Task: estimate the PBEsol on rescaled r²SCAN geometries result for He trapped at a vacancy of Co in CoSi [P213] (He next to 7 Si and 6 Co, including the vacancy's formation, He taken from He gas, removed Co referred to the pure element) (remark: not checked against measurements).
Answer: solution energy (without zero-point energy) 3.61 eV and solution energy (with zero-point energy from r2SCAN) 3.74 eV

Task: estimate the PBEsol on rescaled r²SCAN geometries result for interstitial B in Ta4N5 [I4/m] (most stable site, B next to 3 N, B taken from B2H6 with release of H2) (remark: not checked against measurements).
Answer: solution energy (without zero-point energy) 2.85 eV and solution energy (with zero-point energy from r2SCAN) 2.56 eV

Q: What does RPBE on r²SCAN geometries give for Ag on Si's site in NbSi2 [P6222] (remark: not checked against measurements)?
A: The solution energy (against bulk Ag and bulk Si) is 2.14 eV.

Task: estimate the optB86b-vdW on r²SCAN geometries result for manganese on the molybdenum site in Mo₃Al [Pm-3n] (remark: not checked against measurements).
Answer: solution energy (against bulk Mn and bulk Mo) 0.58 eV

Q: What does DD-PBE0 on r²SCAN geometries give for an excess In atom in non-crystalline Ga₂O₃ (defect charge +3, E_F at mid-gap, mean over cells (lowest-energy site in each)) (remark: not checked against measurements; a learned potential made the glass)?
A: The solution energy (against a free In atom) is -5.32 eV.

Q: What does r2SCAN meta-GGA give for an excess Ru atom in non-crystalline CaMgSi₂O₆ (in the 0 charge state, mean over the most stable site of each cell) (remark: not checked against measurements; a learned potential made the glass)?
A: The solution energy (against bulk Ru) is 3.91 eV and the solution energy (against a free Ru atom) is -2.36 eV.

Q: What does PBEsol on r²SCAN geometries give for lanthanum on the rhodium site in RhSi [Pnma] (chemical-potential range limited by precipitation of the pure elements or by vacancies forming spontaneously, without other compounds as competing phases) (remark: not checked against measurements)?
A: The solution energy (Rh-rich, La from bulk La) is 3.52 eV and the solution energy (Si-rich, La from bulk La) is 1.75 eV.

Task: estimate the r2SCAN meta-GGA result for yttrium on the aluminum site in NbAl₃ [I4/mmm] (lowest-energy inequivalent site, rich limits bounded by the elemental phases or spontaneous vacancy formation, competing compounds not considered) (remark: not checked against measurements).
Answer: solution energy (Nb-rich, Y from bulk Y) 1.28 eV and solution energy (Al-rich, Y from bulk Y) 1.92 eV

Q: What does r²SCAN+rVV10 on rescaled r²SCAN geometries give for interstitial bromine in IrAl [Pm-3m] (lowest-energy site, Br referenced to gas-phase Br₂) (remark: not checked against measurements; the real crystal is probably full of vacancies, unlike this ideal one; the small cell strains the interstitial, raising its energy)?
A: The solution energy (without zero-point energy) is 11.01 eV and the solution energy (with zero-point energy from r2SCAN) is 11.06 eV.

Task: estimate the r²SCAN+rVV10 on rescaled r²SCAN geometries result for interstitial chlorine in TiB₂ [P6/mmm] (energetically preferred site, Cl with 1 B and 3 Ti neighbors, HCl as the Cl source, H₂ released) (remark: not checked against measurements).
Answer: solution energy (without zero-point energy) 12.85 eV and solution energy (with zero-point energy from r2SCAN) 12.90 eV

Task: estimate the PBEsol on r²SCAN geometries result for an excess Nb atom in non-crystalline MoN (relaxed from the largest voids, site-averaged) (remark: not checked against measurements; a learned potential made the glass).
Answer: solution energy (against bulk Nb) -1.07 eV

Task: estimate the RPBE result for Br at a vacancy trap site in Co [Fm-3m] (FM, Br–Co CN = 12, incl. E_f(vacancy), μ_Br from HBr less the released H₂) (remark: not checked against measurements).
Answer: solution energy (without zero-point energy) 3.60 eV and solution energy (with zero-point energy) 3.59 eV

Task: estimate the r²SCAN on r²SCAN+rVV10 geometries result for one HF molecule in SiO₂ glass of ordinary density modelled by the bond-switching method (min.-energy site, 1 cell, d(center–nearest atom) = 2.63 Å in pristine glass, min. contact d(H···O) = 1.70 Å) (remark: not checked against measurements; the glass is a bond-switching model).
Answer: solution energy (from the free gas, negative if bound) -0.45 eV

Q: What does optB86b-vdW on r²SCAN geometries give for potassium on the tungsten site in W₂C [P-31m] (chemical-potential range limited by precipitation of the pure elements or by vacancies forming spontaneously, without other compounds as competing phases) (remark: not checked against measurements)?
A: The solution energy (W-rich, K from bulk K) is 5.11 eV and the solution energy (C-rich, K from bulk K) is 5.03 eV.

Q: What does RPBE on r²SCAN geometries give for cobalt on the aluminum site in PtAl₂ [Fm-3m] (remark: not checked against measurements)?
A: The solution energy (against bulk Co and bulk Al) is 1.66 eV.

Q: What does r²SCAN on r²SCAN+rVV10 geometries give for one Kr atom in GeSe₂ glass (min.-energy site, 1 cell, d(center–nearest atom) = 3.34 Å in pristine glass, min. contact d(Kr···Se) = 3.67 Å) (remark: not checked against measurements; a learned potential made the glass)?
A: The solution energy (from the free gas, negative if bound) is 0.07 eV.

Q: What does optB86b-vdW on r²SCAN geometries give for indium on the aluminum site in Ta₂AlC [P6₃/mmc] (remark: not checked against measurements)?
A: The solution energy (against bulk In and bulk Al) is 0.75 eV.

Task: estimate the PBEsol on r²SCAN geometries result for silver on the nickel site in Ni₂Si [Pnma] (lowest-energy inequivalent site, rich limits bounded by the elemental phases or spontaneous vacancy formation, competing compounds not considered) (remark: not checked against measurements).
Answer: solution energy (Ni-rich, Ag from bulk Ag) 1.95 eV and solution energy (Si-rich, Ag from bulk Ag) 1.01 eV

Task: estimate the r2SCAN meta-GGA result for the bound P–vacancy pair, with the vacancy on the W site, in WSi₂ [I4/mmm] (P with 7 Si and 1 W neighbors, incl. vacancy formation, μ_P from PH₃ with H₂ released, μ_W from pure W) (remark: not checked against measurements; vacancy energies converge slowly with the cell's size in this crystal).
Answer: solution energy (without zero-point energy) 5.45 eV and solution energy (with zero-point energy) 5.26 eV

Task: estimate the RPBE on r²SCAN geometries result for Ca on Ti's site in TiSi2 [Fddd] (remark: not checked against measurements).
Answer: solution energy (against bulk Ca and bulk Ti) 3.52 eV

Task: estimate the optB86b-vdW on r²SCAN geometries result for molybdenum on the silicon site in IrSi [Pnma] (remark: not checked against measurements).
Answer: solution energy (against bulk Mo and bulk Si) 2.34 eV

Q: What does optB86b-vdW on r²SCAN geometries give for iron on the ruthenium site in RuSi [Pm-3m] (remark: not checked against measurements)?
A: The solution energy (against bulk Fe and bulk Ru) is 0.57 eV.

Task: estimate the r2SCAN meta-GGA result for an interstitial Sn in organosilicate glass (SiCOH) with a methyl-to-Si ratio of 1 (defect charge +1, E_F at mid-gap, mean over cells (lowest-energy site in each)) (remark: not checked against measurements; the glass is a bond-switching model).
Answer: solution energy (against bulk Sn) 2.79 eV and solution energy (against a free Sn atom) -0.34 eV

Q: What does DD-PBE0 on r²SCAN geometries give for Pt_i in a-SiCN:H ([H] = 39 at.%) (defect charge +2, E_F at mid-gap, mean over cells (lowest-energy site in each)) (remark: not checked against measurements; the glass is a bond-switching model; the glass settled further in some cells)?
A: The solution energy (against a free Pt atom) is -1.54 eV.

Task: estimate the PBEsol on r²SCAN geometries result for an excess Sn atom in non-crystalline Zr₂Al₂O₇ (defect charge +2, E_F at mid-gap, mean over cells (lowest-energy site in each)) (remark: not checked against measurements; a learned potential made the glass).
Answer: solution energy (against bulk Sn) 0.74 eV and solution energy (against a free Sn atom) -2.82 eV

Task: estimate the optB86b-vdW on r²SCAN geometries result for yttrium on the tungsten site in WN [Pm-3m] (chemical-potential range limited by precipitation of the pure elements or by vacancies forming spontaneously, without other compounds as competing phases) (remark: not checked against measurements).
Answer: solution energy (W-rich, Y from bulk Y) 1.06 eV and solution energy (N-rich, Y from bulk Y) -0.03 eV

Q: What does r²SCAN+rVV10 on r²SCAN geometries give for an excess Ti atom in non-crystalline HfO₂ (defect charge +2, E_F at mid-gap, mean over cells (lowest-energy site in each)) (remark: not checked against measurements; a learned potential made the glass; an electronic state is unsure; the glass settled further in some cells)?
A: The solution energy (against bulk Ti) is -2.15 eV and the solution energy (against a free Ti atom) is -7.03 eV.

Task: estimate the PBEsol on r²SCAN geometries result for iron on the aluminum site in Ti₂AlC [P6₃/mmc] (remark: not checked against measurements).
Answer: solution energy (against bulk Fe and bulk Al) 2.16 eV

Task: estimate the RPBE on r²SCAN geometries result for interstitial Mn in MoP [P-6m2] (remark: not checked against measurements).
Answer: solution energy (against bulk Mn) 3.74 eV

Q: What does r²SCAN on r²SCAN+rVV10 geometries give for one CO molecule in As₂Se₃ glass (min.-energy site, 1 cell, d(center–nearest atom) = 3.26 Å in pristine glass, min. contact d(O···Se) = 3.35 Å) (remark: not checked against measurements; a learned potential made the glass)?
A: The solution energy (from the free gas, negative if bound) is 0.02 eV.

Q: What does PBEsol on rescaled r²SCAN geometries give for C trapped at a vacancy of Ti in Ti2AlN [P63/mmc] (C next to 3 Al and 3 Ti, including the vacancy's formation, C taken from CH4 with release of H2, removed Ti referred to the pure element) (remark: not checked against measurements; a site further from the vacancy may bind it more)?
A: The solution energy (without zero-point energy) is 6.23 eV and the solution energy (with zero-point energy from r2SCAN) is 5.67 eV.

Task: estimate the r2SCAN meta-GGA result for Au on Ru's site in Ru2Al3 [I4/mmm] (rich limits set by the pure elements or spontaneous vacancies, ignoring other compounds) (remark: not checked against measurements).
Answer: solution energy (Ru-rich, Au from bulk Au) 0.72 eV and solution energy (Al-rich, Au from bulk Au) -1.19 eV